Calculated properties

| Compound | Symmetry | Case | Functional | Remark | Result |
|---|---|---|---|---|---|
| alpha-aluminum oxide | - | oxygen divacancy, μ_tot(q = 0) = 0 μB, μ_tot(q = -1) = 1 μB | DD-r²SCAN | such values missed their lab check | PL FWHM (0 K, electron capture, initial charge 0) 0.59 eV; luminescence band width at 0 K for capture of a hole by the defect with charge -1 0.65 eV |
| HZO (HfZrO4) | Pc, monoclinic | interstitial H neighboring a C atom occupying an O lattice site, on the O sublattice with 2 Hf and 2 Zr neighbours, average bond length 2.19 Å, total magnetization 1 μB for q = 0 and 0 μB for q = -1, in a metastable structure at q = 0 | HSE06 | one charge is never the lowest (negative U); the host also self-traps holes; such values missed their lab check | luminescence band width at 0 K for capture of a hole by the defect with charge -1 0.49 eV |
| diamond cubic silicon | - | Ga at a substitutional site neighboring Au at a substitutional site, μ_tot(q = 0) = 2 μB, μ_tot(q = -1) = 1 μB | HISS | the spin is unsure; such values missed their lab check | PL FWHM (0 K, electron capture, initial charge 0) 0.12 eV; luminescence band width at 0 K for capture of a hole by the defect with charge -1 0.12 eV |
| alpha-quartz germania | - | Al atom occupying a Ge lattice site, μ_tot(q = 0) = 1 μB, μ_tot(q = -1) = 0 μB | DD-r²SCAN | such values missed their lab check | PL FWHM (0 K, electron capture, initial charge 0) 0.65 eV |
| bixbyite scandia | - | Sc vacancy defect, 6-fold O-coordinated Sc site, mean distance 2.12 Å, total magnetic moment 1 μB for q = +2 and 0 μB for q = +1 | HISS | the same atoms are lower as another defect; the spin is unsure; may be a broken-symmetry spin state; such values missed their lab check | PL FWHM (0 K, electron capture, initial charge +2) 0.65 eV |
| bixbyite yttria | - | Cu atom occupying an Y lattice site, 6-fold O-coordinated Y site, mean distance 2.28 Å, total magnetic moment 2 μB for q = +2 and 1 μB for q = +1 | DD-r²SCAN | the same atoms are lower as another defect; such values missed their lab check | PL FWHM (0 K, electron capture, initial charge +2) 0.54 eV |
| zinc blende aluminum arsenide | F-43m, cubic | As vacancy defect, μ_tot(q = +3) = 0 μB, μ_tot(q = +2) = 1 μB | DD-r²SCAN | one charge is never the lowest (negative U); such values missed their lab check | PL FWHM (0 K, electron capture, initial charge +3) 0.18 eV |
| monoclinic HfO2 | P21/c | N on O's site next to a vacancy of O, on the O site with 4 Hf neighbours at a mean 2.20 Å and the O site with 3 Hf neighbours at a mean 2.08 Å, net spin 1 μB at charge 0 and 0 μB at charge -1, in a metastable form at charge -1 | DD-r²SCAN | the host also self-traps holes; such values missed their lab check | luminescence band width at 0 K for capture of a hole by the defect with charge -1 0.49 eV |
| quartz (silicon dioxide) | P3221, trigonal | interstitial Na neighboring a Ge atom occupying a Si lattice site, spin-polarized, total moment 1 μB at charge state 0 and 0 μB at charge state -1, not the lowest-energy structure but a metastable one at charge state 0 | HSE06 | it has rearranged away from the named sites; one charge is never the lowest (negative U); such values missed their lab check | PL FWHM (0 K, electron capture, initial charge 0) 0.66 eV; luminescence band width at 0 K for capture of a hole by the defect with charge -1 0.62 eV |
| β-gallium(III) oxide | C2/m, monoclinic | O vacancy defect neighboring a Ti atom occupying a Ga lattice site, 6 O around the Ga site (mean 2.00 Å) and 3 Ga around the O site (mean 1.87 Å), M = 0 μ_B for charge +1, 1 μ_B for charge 0 | HSE06 | the pair isn't bound at some charges; the host also self-traps holes; such values missed their lab check | luminescence band width at 0 K for capture of a hole by the defect with charge 0 0.53 eV |
| hexagonal La2O3 | P-3m1 | C on O's site, net spin 1 μB at charge +5 and 0 μB at charge +4, in a metastable form at charge +4 | HISS | one charge is never the lowest (negative U); an unsure charge correction; such values missed their lab check | PL FWHM (0 K, electron capture, initial charge +5) 0.54 eV |
| wurtzite aluminum nitride | - | Al vacancy defect neighboring a Ga atom occupying an Al lattice site, μ_tot(q = -1) = 2 μB, μ_tot(q = -2) = 1 μB | HISS | such values missed their lab check | PL FWHM (0 K, electron capture, initial charge -1) 0.59 eV; luminescence band width at 0 K for capture of a hole by the defect with charge -2 0.57 eV |